First-principles data

r2SCAN molecular dynamics gives the recoil ejection of H from the surface of Si(111):H (one H per top Si atom) plus 10.4 nm⁻² of extra H (PKA: outermost H with 1 H–Si bond to the surface, E$_{PKA}$ = 3.809 eV, direction: outward normal, cell: 1.15 nm², temperature: 0 K, one trajectory) a magnetization integrated over the atomic spheres of the H at 2.11 fs of 0.00 μB, a magnetization integrated over the atomic spheres of the H at 4.92 fs of 0.00 μB, a magnetization integrated over the atomic spheres of the H at 9.26 fs of 0.32 μB and a magnetization integrated over the atomic spheres of the H at 14.45 fs of 0.36 μB.